Calculated properties

- SiO₂ glass, one NO molecule, at one cell's bottleneck, in a ring of 7 Si and 7 O atoms, centred 2.22 Å from the nearest atom of the undisturbed glass, closest contact N to O 2.51 Å: PBE0-D3(BJ) on r2SCAN+rVV10 geometries (remark: not checked against measurements; a learned potential made the glass; the search can miss sites where the gas takes an electron or reacts) percolation barrier for permeation through the glass, measured from the free gas 0.61 eV, energy barrier for diffusion along the easiest path through the glass (highest point minus lowest-energy site) 0.87 eV